Simulation summary

## BaLaMnNbO₆ in P1, triclinic
r2SCAN+U results
ΔE to next VB (same spin): 0.10 eV

## KNiBr₃ in Pnma, orthorhombic
r2SCAN+U+rVV10 results
ΔE to next VB (same spin): 0.00 eV

## K4Np3S8 in R-3m
r2SCAN+rVV10 results
ΔE to next VB (same spin): 0.02 eV

## Mn₂Hf₃S₈ in C2/m, monoclinic
r²SCAN results
ΔE to next VB (same spin): 0.50 eV

## Cu₄Te₅O₁₂Cl₄ in P4/n, tetragonal
r²SCAN results
ΔE to next VB (same spin): 0.00 eV

## Tl₂Zn₃RuF₁₂ in R-3m, rhombohedral
r²SCAN results
ΔE to next VB (same spin): 0.68 eV
energy offset to the valence-band maximum of the other spin channel: 0.71 eV

## Mg₂NbVO₆ in R3, rhombohedral
r2SCAN+U results
ΔE to next VB (same spin): 0.06 eV

## BaGdAgS₃ in Cmcm, orthorhombic
r2SCAN+rVV10 results
ΔE to next VB (same spin): 0.03 eV

## MgCo₄O₈ in R3m, rhombohedral
r2SCAN+U results
ΔE to next VB (same spin): 0.00 eV

## Li₃AgPu₂Se₆ in C2/m, monoclinic
r²SCAN results
ΔE to next VB (same spin): 0.17 eV

## Li₄Cu₃FeO₈ in R-3m, rhombohedral
r2SCAN+U results
ΔE to next VB (same spin): 0.00 eV

## NaYb(BH4)4 in C2/c
r²SCAN results
ΔE to next VB (same spin): 0.00 eV
energy offset to the valence-band maximum of the other spin channel: 0.31 eV

## MnPSe₃ in R-3, rhombohedral
r2SCAN+rVV10 results
ΔE to next VB (same spin): 0.00 eV

## LiFe(SO₄)₂ in P2₁, monoclinic
r2SCAN+U results
ΔE to next VB (same spin): 0.01 eV

## SrMn₂Cl₆ in P-31m, trigonal
r2SCAN+U+rVV10 results
ΔE to next VB (same spin): 0.15 eV

## Ba₂PdIrO₆ in I4/m, tetragonal
r²SCAN results
ΔE to next VB (same spin): 0.02 eV

## MgFe2Mo2O8Cl2 in C2/m
r2SCAN+U results
ΔE to next VB (same spin): 0.02 eV

## Li5USe5 in C2/m
r²SCAN results
ΔE to next VB (same spin): 0.00 eV

## AgMnO₂ in C2/m, monoclinic
r2SCAN+U results
ΔE to next VB (same spin): 0.50 eV

## Rb2FeSbF6 in I4/mmm
r2SCAN+U results
ΔE to next VB (same spin): 0.07 eV

## La₂NiIrO₆ in P-1, triclinic
r2SCAN+U results
ΔE to next VB (same spin): 0.09 eV

## Sr₄Cr₃O₉ in P1, triclinic
r2SCAN+U results
ΔE to next VB (same spin): 0.01 eV

## PbCu₂F₆ in C2/m, monoclinic
r²SCAN results
ΔE to next VB (same spin): 0.00 eV

## Sr3LaCo4O12 in Pm
r2SCAN+U results
ΔE to next VB (same spin): 0.06 eV

## CaInCr₂O₈ in I-4m2, tetragonal
r2SCAN+U results
ΔE to next VB (same spin): 1.80 eV

## NaMgMnBr₅ in C2/c, monoclinic
r2SCAN+U+rVV10 results
ΔE to next VB (same spin): 0.00 eV

## Cs2NaV3F12 in R-3
r2SCAN+U results
ΔE to next VB (same spin): 0.00 eV

## RbKUF₆ in P-31c, trigonal
r2SCAN+U results
ΔE to next VB (same spin): 0.00 eV

## Tl₂SrPu₃O₁₂ in C2/m, monoclinic
r²SCAN results
ΔE to next VB (same spin): 0.23 eV

## NiCl₂·2H₂O in C2/m, monoclinic
r2SCAN+U+rVV10 results
ΔE to next VB (same spin): 0.41 eV

## Rb₂GdYO₄ in P-3m1, trigonal
r²SCAN results
ΔE to next VB (same spin): 0.01 eV

## RbLuFeS₃ in P2₁/m, monoclinic
r2SCAN+rVV10 results
ΔE to next VB (same spin): 0.34 eV